[HSE06 on r2SCAN geometries] amorphous 1:1:2 indium-gallium-zinc oxide, H atom (neighbours Zn at 1.67 Å (which has 3 O), Zn at 1.70 Å (4 O); nearest O at 2.74 and 2.75 Å) at an O vacancy holding one H (charge +1; as H on metal; the missing O was bonded to 1 In and 2 Zn; nearest metals Zn at 1.8 Å, Zn at 1.9 Å, In at 2.8 Å, Zn at 2.8 Å and Zn at 3.3 Å) (remark: such values missed their lab check, which had only other elements; a learned potential made the glass; the sign means little, as η is near 1): quadrupole coupling C_Q of ²H = -0.043 MHz, field-gradient asymmetry η = 0.90
[HSE06 on r2SCAN geometries] amorphous InGaZnO4 of low density (4.75 g/cm³), H atom (neighbours Zn at 1.82 Å (which has 3 O), In at 1.88 Å (5 O); nearest O at 2.66 and 2.69 Å) at an O vacancy holding two H (charge 0; as two H on metals; the missing O was bonded to 1 In and 3 Zn; nearest metals Zn at 1.9 Å, In at 2.0 Å, Zn at 2.1 Å, Zn at 2.9 Å and Zn at 3.1 Å) (remark: such values missed their lab check, which had only other elements; a learned potential made the glass): quadrupole coupling C_Q of ²H = 0.061 MHz, field-gradient asymmetry η = 0.18
[r²SCAN] amorphous In-Ga-Zn oxide (In:Ga:Zn = 4:2:3), H atom (of a hydroxyl; nearest O at 0.967 and 2.31 Å; its O has Zn at 1.97 Å (which has 4 O), In at 2.11 Å (5 O)) at interstitial H (charge +1; as a hydroxyl; nearest metals Zn at 2.5 Å, In at 2.6 Å, Ga at 2.6 Å, In at 3.3 Å and Ga at 3.4 Å) (remark: such values missed their lab check, which had only other elements; a learned potential made the glass; includes a lasting rearrangement of the glass): quadrupole coupling C_Q of ²H = 0.300 MHz, field-gradient asymmetry η = 0.03
[r²SCAN] amorphous 1:3:2 indium-gallium-zinc oxide, H atom (neighbours Ga at 1.55 Å (which has 4 O); nearest O at 2.33 and 2.43 Å) at interstitial H (charge -1; as H on metal; nearest metals Ga at 1.5 Å, Zn at 2.6 Å, Ga at 3.0 Å, Ga at 3.0 Å and Ga at 3.1 Å) (remark: such values missed their lab check, which had only other elements; a learned potential made the glass; usually not the lowest form at this charge): quadrupole coupling C_Q of ²H = 0.077 MHz, field-gradient asymmetry η = 0.07